DFT results

Q: What does r²SCAN-D4//ωB97X-D3(BJ) give for dissociative electron ionisation of an isolated NFBr molecule giving neutral NF, Br⁺ and 2 outgoing electrons (remark: not checked against measurements)?
A: The thermodynamic threshold energy at 0 K is 13.43 eV.

Task: estimate the ωB97M-V//ωB97X-D3(BJ) result for the gas-phase dissociative electron attachment e⁻ + RuF2(OH) → RuF2 + OH⁻ (remark: not checked against measurements).
Answer: thermodynamic threshold energy at 0 K 0.71 eV

Q: What does B2GP-PLYP-D3(BJ)//ωB97X-D3(BJ) give for dissociative electron ionisation of an isolated HCS molecule giving neutral CS, H⁺ and 2 outgoing electrons (remark: not checked against measurements)?
A: The thermodynamic threshold energy at 0 K is 15.75 eV.

Q: What does r²SCAN-D4//ωB97X-D3(BJ) give for the gas-phase dissociative electron attachment e⁻ + LaCl3(NHMe2) → LaCl2(NHMe2)⁻ + Cl (remark: not checked against measurements)?
A: The thermodynamic threshold energy at 0 K is 4.89 eV.

Task: estimate the PBE0-D3(BJ)//ωB97X-D3(BJ) result for the gas-phase dissociative electron attachment e⁻ + FeBr2(CO)2 → FeBr2(CO)⁻ + CO (remark: not checked against measurements).
Answer: thermodynamic threshold energy at 0 K -1.97 eV

Task: estimate the B2GP-PLYP-D3(BJ)//ωB97X-D3(BJ) result for the gas-phase dissociative electron attachment e⁻ + Zr(MeCp)Me(OMe) → Zr(MeCp)(OMe)⁻ + CH3 (remark: not checked against measurements; a ground state's spin is unsure; spin-contaminated).
Answer: thermodynamic threshold energy at 0 K 2.77 eV

Q: What does r²SCAN-D4//ωB97X-D3(BJ) give for the gas-phase dissociative electron attachment e⁻ + Si(CH2tBu)Cl3 → SiCl3 + CH2tBu⁻ (remark: not checked against measurements)?
A: The thermodynamic threshold energy at 0 K is 3.53 eV.

Q: What does ωB97M-V//ωB97X-D3(BJ) give for the gas-phase dissociative ionization e⁻ + allyl → C2H3 + CH2⁺ + 2 e⁻ (parent molecule: allyl radical) (remark: not checked against measurements)?
A: The thermodynamic threshold energy at 0 K is 15.62 eV.